HfTiNi₂Si₂ (R3m) | DFT-HSE06 | formation energy -0.85 eV/atom
Sr2FeAsO6 (I4/m), spins alternating (001) planes | GW (G₀W₀@r2SCAN) (remark: doubtful: differences from other cells or methods may come from unequal k-meshes, smearings or other settings) | onset energy of strong light absorption (abs. coeff. 10/μm) 3.811 eV | spectral reflectance at 589 nm 16.59 % | optical constant n at 589 nm 2.375 | optical constant n at 193 nm 1.569 | optical extinction coefficient at a wavelength of 193 nm 0.804
Rh₅Al₃ (Cmmm), using the Pd₅Al₃ cell parameters | DFT-PBEsol | DOS within ~0.2 eV of EF 0.851 states/eV per atom
HgGaCl₄ (P-1) | r2SCAN+D3(BJ) | theoretical bandgap 3.11 eV
MgMn₇S₄Se₄ (P3m1) | DFT-PBEsol (remark: not the ground state) | atomic volume 23.1 Å³ per atom
K₂AuI₃Br₂ (P-1) | BEEF-vdW | theoretical min. direct gap 0.382 eV
Sc2O2Se (P-3m1), on the lattice of Tm2O2Se | HSEsol | theoretical min. direct gap 2.449 eV
Y3Pd2Al7 (R-3m), +2% uniaxial strain along [0001] | DFT-r2SCAN | DOS within ~0.4 eV of EF 0.439 states/eV per atom | ΔE vs. the undeformed cell 3.884 meV per atom | longitudinal stress in uniaxial tension (+) or compression (−) 3.371 GPa